Computed values

formula	space group	case	theory	result
Fe<sub>2</sub>O(PO<sub>4</sub>)	I4<sub>1</sub>md, tetragonal	-	r2SCAN+U	maximum altermagnetic splitting ΔE<sub>max</sub> 0.56 eV; average altermagnetic (AM) splitting of opposite-spin bands 0.204 eV; energy by which the lowest altermagnetic ordering is favored over its best non-AM competitor 25.7 meV per magnetic atom
Bi2Mn2O7	Fd-3m	-	r2SCAN	magnetic moment per atom 0.00 Bohr magnetons per atom
TbTm4OsTe4	P21/m	-	r2SCAN+rVV10	volume 28.0 Å³/atom
HfSnSe<sub>3</sub>	R3m, rhombohedral	(11-20)-oriented surface	r2SCAN+rVV10	specific surface energy 0.80 J m-2
half-Heusler MnNiAs	-	-	r2SCAN	volumetric mass density 7.10 g/cm^3; decomposition energy (negative if stable) -11 meV/atom; cohesive energy 4.00 eV per atom; DOS at E<sub>F</sub> 0.29 per eV per atom
Na<sub>4</sub>CdO<sub>3</sub>	P2<sub>1</sub>/c, monoclinic	(21-1)-oriented surface	r2SCAN+rVV10	specific surface energy 0.60 J m-2
Sr<sub>4</sub>CuO<sub>5</sub>	Immm, orthorhombic	-	HSE06	maximum atomic magnetic moment μ<sub>max</sub> 0.64 μ_B; saturation magnetisation μ_0M_s 0.00 T
Zn<sub>3</sub>O<sub>2</sub>Te	I4/mmm, tetragonal	-	r2SCAN+rVV10	volume 14.3 Å³/atom